Simulation summary

Task: estimate the r²SCAN result for Ti4Fe8Sn3C (Pm-3m) (remark: doubtful: the cell and its end members may not have kept one structure).
Answer: energy of mixing from TiFe2Sn and TiFe2C in the Fm-3m structure 94.39 meV/atom